DFT results

a 2-atom Ni cluster on bare Si(100), with buckled dimers (p(2×2)), lowest heaped or upright form / r2SCAN+rVV10 (remark: an atom lies within the surface; the lowest form lies wholly beneath the top layer) / minimum Ni–Ni distance within the cluster: 2.48 Å / d<sub>min</sub>(Si_surf): 2.25 Å / net Bader charge of the cluster: -0.44 e / Hirshfeld net spin population N↑ − N↓ of the cluster: 0.0 μ_B / cluster–substrate binding energy excluding the relaxation of the detached cluster (positive = bound): 6.91 eV
Ni_5 cluster on TiN(111) with NH at 100% of the next-layer N sites, most stable flat-lying geometry / r2SCAN+rVV10 (remark: an idealized termination; the flat form isn't level) / minimum Ni–Ni distance within the cluster: 2.26 Å / d<sub>min</sub>(N_surf): 1.84 Å / net Bader charge of the cluster: 1.49 e / Hirshfeld net spin population N↑ − N↓ of the cluster: 1.4 μ_B / cluster–substrate binding energy excluding the relaxation of the detached cluster (positive = bound): 5.13 eV